Calculated properties

Formula, Space group, System, Functional, Remark, Result
hexagonal Hf3Co2Au3, P-62m, "Pt_Au, 1 in 9", SOGGA, doubtful: it includes the strain energy of another functional's geometry, ΔE_sub -0.8 eV
Mo2STe3, C2/m, "sheet, 4 layers", r2SCAN+rVV10, -, computed bandgap energy 0.6 eV
fluorite-type PtSn2, -, "Cd_Pt, 1 in 8", rev-vdW-DF2, doubtful, "near-Fermi-level density of states (DOS, window half-width ≈ 0.4 eV) 0.447 states/eV per atom"
CaIn2SnO6, R3, "neutral F interstitial, 30-atom cell, from the pure elements", LDA, doubtful: it includes the strain energy of another functional's geometry, formation enthalpy -0.4 eV
BaRh2GaAs, I4mm, "(100) surface, 8.4 Å film", HISS, doubtful: it includes the strain energy of another functional's geometry, specific surface energy 1.1 J/m^2
tetragonal Sc3GeN, P4/mbm, -, PBEsol, without LO-TO splitting, maximum zone-center phonon frequency (no LO-TO splitting) 531 cm⁻¹
(11-20) trigonal BaMgAu2Al2 surface, P-3m1, 6.7 Å film, r2SCAN+D4, -, "near-Fermi-level density of states (DOS, window half-width ≈ 0.2 eV) 0.643 states/eV per atom"
tetragonal CsKPdH2, I4mm, -, HSE06, -, computed bandgap energy 1.7 eV
tetragonal MgZr2In, P4/mmm, "Zn_Mg, 1 in 8", LDA, doubtful: it includes the strain energy of another functional's geometry, ΔE_sub -0.3 eV
(100) tetragonal AuCu2Zn surface, I4/mmm, 3.8 Å film, HSE06, -, computed bandgap energy 0.0 eV
tetragonal Ti2IrRhNi2Al2, P-4m2, "Hf_Ti, 1 in 8", HSE06, -, "near-Fermi-level density of states (DOS, window half-width ≈ 0.4 eV) 0.527 states/eV per atom"
Ti2NbSi6, C222, "(001) surface, 19.7 Å film", MACE-MPA-0 (machine-learned potential), -, specific surface energy 1.8 J/m^2
TaIr8Al27, R3m, far pair, HSE06, -, "near-Fermi-level density of states (DOS, window half-width ≈ 0.4 eV) 0.133 states/eV per atom"
orthorhombic PtAgHg3Cu3, Pmmm, -, PBEsol, -, bulk modulus B0 131 GPa
B4NP2As, Cm, "zinc-on-boron substitution (next to 3 As and 1 P), 1 in 16", PBEsol, -, "near-Fermi-level density of states (DOS, window half-width ≈ 0.4 eV) 0.073 states/eV per atom"
cubic Sr2MgSn, Fm-3m, -, LDA, doubtful: it includes the strain energy of another functional's geometry, formation energy per atom -0.5 eV/atom
tetragonal RhCo4, I4/mmm, -, r2SCAN, -, net spin moment 1.7 μB/atom
(10-10) rhombohedral Pb2Sn2S3Se surface, R-3m, 6.0 Å film, SevenNet-0 (machine-learned potential), -, specific surface energy 0.2 J/m^2
MnFe4PtNi2, Cm, "(010) surface, 4.1 Å film", HSE06, -, net spin moment 2.4 μB/atom
tetragonal LaYMg6, P4/mmm, -, r2SCAN+D3(BJ), -, formation energy per atom -0.1 eV/atom
CrSeBr, P3m1, -, r2SCAN+rVV10, -, bulk modulus B0 32 GPa
orthorhombic TaNb14Ir, Cmmm, "V_Nb^{0} (site 6 of 6), 32-atom cell, from the pure elements", optPBE-vdW, doubtful: it includes the strain energy of another functional's geometry, formation enthalpy 2.8 eV
cubic PbCl3, Fm-3m, -, r2SCAN, -, direction-averaged hole mass mh (harmonic mean) 0.630 mₑ
monoclinic Mg5NiO6, C2/m, "V_O^{0} (site 1 of 2), 36-atom cell", r2SCAN, -, total spin magnetic moment of the cell 6 μB; maximum atom-resolved spin moment 1.643 μB